Computed values

According to PBE+D3, the (100) face of Ge₃Si₂C (Imm2) (film 7.2 angstroms in thickness) has a N(E) within ~0.2 eV of EF of 0.215 states/eV per atom.